First-principles data

Calculations on a nitrogen substitutional on oxygen (N_{O}) in monoclinic dicesium plutonyl tetrachloride (space group C2/m) (12.5% N doping) with HLE17 yield a net spin moment of the cell of 9.023 μB and a largest spin moment on one atom of 3.558 μB.

Calculations on an arsenic substitutional on oxygen (As_{O}) (1-fold site) in α-divanadium pentoxide (space group Pmmn) (1-in-20 replacement) with HLE17 yield a net spin moment of the cell of 4.979 μB and a largest spin moment on one atom of 1.313 μB.

Calculations on a cobalt substitutional on rhodium (Co_{Rh}) in trigonal Rh₂CaBa₃O₉ (space group P3̄m1) (1-in-4 replacement) with DFT-HSE06 yield a net spin moment of the cell of 8 μB and a largest spin moment on one atom of 1.351 μB.

Calculations on a neutral cobalt-on-selenium antisite (Co_{Se}) (site 3 of 6) in a sheet of Ta₄Co₂PdSe₁₂ (periodic cell with 38 atoms) with DFT-PBEsol yield a net spin moment of the cell of 1.006 μB and a largest spin moment on one atom of 1.093 μB.

With DFT (LDA), we obtain for an indium substitutional on calcium (In_{Ca}) in tetragonal anhydrous calcium sulfate (space group I4₁/a) (1-in-8 replacement) (remark: doubtful) a net spin moment of the cell of 0.056 μB and a largest spin moment on one atom of 0.031 μB.

Calculations on a gold substitutional on cadmium (Au_{Cd}) (site 2 of 2) in monoclinic Al₃InCd₂O₈ (space group Cm) (1-in-4 replacement) with r²SCAN+D3(BJ) yield a net spin moment of the cell of 1 μB and a largest spin moment on one atom of 0.315 μB.

With DFT (LDA), we obtain for an arsenic substitutional on silicon (As_{Si}) (site 2 of 3) in trigonal ordered Sn₀.₀₆₂₅Ge₀.₇₅Si₀.₁₈₇₅ (space group P3m1) (1-in-9 replacement) (remark: doubtful) a net spin moment of the cell of 0.000 μB and a largest spin moment on one atom of 0.000 μB.

Calculations on a gold substitutional on vanadium (Au_{V}) (10-fold site) in orthorhombic V₃SrO₇ (space group Pmmn) (8.33% Au doping) with DFT-r2SCAN (remark: doubtful) yield a net spin moment of the cell of 6 μB and a largest spin moment on one atom of 0.753 μB.

With DFT (LDA), we obtain for an iodine substitutional on chlorine (I_{Cl}) in a sheet of OsO₂Cl₂ (1-in-8 replacement) (remark: doubtful) a net spin moment of the cell of 0.000 μB and a largest spin moment on one atom of 0.000 μB.

Calculations on the neutral platinum vacancy (V_{Pt}) in tetragonal NiPtFe₂ (space group I4/mmm) (periodic cell with 32 atoms) with DFT-HSE06 (remark: doubtful) yield a net spin moment of the cell of 59.53 μB.

With SCAN+rVV10, we obtain for the neutral strontium vacancy (V_{Sr}) in rhombohedral HfLa₂SrO₆ (space group R3) (periodic cell with 40 atoms) a net spin moment of the cell of 2 μB and a largest spin moment on one atom of 0.265 μB.

With r²SCAN+D3(BJ), we obtain for a neutral Ca interstitial in CaPS3 (space group R-3) (40-atom cell) (remark: doubtful: the moment doesn't fit the electron count, so bands are partly filled on this k-mesh) a net spin moment of the cell of 1.111 μB and a largest spin moment on one atom of 0.027 μB.

Calculations on a molybdenum substitutional on niobium (Mo_{Nb}) in monoclinic indium orthoniobate (1-in-4 replacement) with r²SCAN+D3(BJ)-ATM yield a net spin moment of the cell of 1 μB.

Calculations on a lutetium substitutional on vanadium (Lu_{V}) in B2 RuV (12.5% Lu doping) with PBEsol+SOC (remark: doubtful) yield a net spin moment of the cell of 3.93 μB and a largest spin moment on one atom of 0.742 μB.

Calculations on a lanthanum substitutional on strontium (La_{Sr}) in cubic MnZrSr₂O₆ (space group Fm3̄m) (1-in-8 replacement) with DFT-r2SCAN (remark: not the ground state; doubtful: the run may have ended in a false, metastable or unconverged electronic or spin state) yield a net spin moment of the cell of 13 μB and a largest spin moment on one atom of 2.841 μB.

Calculations on a tungsten substitutional on tantalum (W_{Ta}) in tetragonal TaLiNa₂S₄ (space group P4̄2m) (1-in-4 replacement) with rSCAN yield a net spin moment of the cell of 1 μB and a largest spin moment on one atom of 0.639 μB.